BaLa<sub>2</sub>Pt [R3m, no. 160] | GGA-PBEsol | energy of formation -0.50 eV/atom
Sc<sub>2</sub>CaSnO<sub>6</sub> [R3, no. 146] | DD-r²SCANH | calculated smallest direct gap 6.558 eV
LiRh2Sn [Fm-3m] | PBEsol+DMFT | largest lasting moment of a d shell in the paramagnet 0.000 μB | largest instantaneous moment of a d shell 1.122 μB | mass enhancement of the quasiparticles 1.133
Mg<sub>3</sub>Sb<sub>2</sub>O<sub>8</sub> [R-3m, no. 166] | HSE | calculated band gap 3.22 eV